compound  space group  theory  total magnetic moment per atom [μ_B/atom]
TlCoF4  P4/mbm  r²SCAN+U  0.0
Mg(NO3)2·2H2O  P2_1/c  r²SCAN+rVV10  0.0